DFT-PBE predicts that the (11-20) surface of ordered Ta0.5Nb0.5C [P-6m2, hexagonal] (3.7 Å film) (remark: doubtful: it includes the strain energy of another functional's geometry) has a surface energy of 2.18 J/m².

DFT-PBE predicts that the neutral selenium self-interstitial (Se_i) in Cu2GaBSe4 [I-4, tetragonal] (32-atom cell, from the pure elements) (remark: doubtful: it includes the strain energy of another functional's geometry) has a formation energy of 3.30 eV.

PET-OMAD-S (machine-learned potential) predicts that the (010) surface of ReSb4 [P-1, triclinic] (6.5 Å film) has a surface energy of 0.52 J/m².

DFT-PBEsol predicts that the (0001) surface of alpha-quartz silica (7.3 Å film) has a surface energy of 2.39 J/m². As measured, SiO2 (quartz, P3121) has a mean surface energy of 0.78 J/m² (powder).

HSE06@PBE gives monoclinic indium germanate a theoretical band gap of 3.44 eV. As measured, In2Ge2O7 (C2/m) has a band gap of 4.43 eV.

DFT-PBEsol predicts that LuZrAu4 [C2/m, monoclinic] has a density of states within about 0.4 eV of the Fermi level of 0.346 states/eV per atom.

r²SCAN+rVV10 gives an isolated sheet of CdI2-type platinum diselenide (1 layer) an ionization energy of 5.97 eV.

DFT-PBEsol gives BaGa5 [P6/mmm, hexagonal] a density of states within about 0.4 eV of the Fermi level of 0.435 states/eV per atom.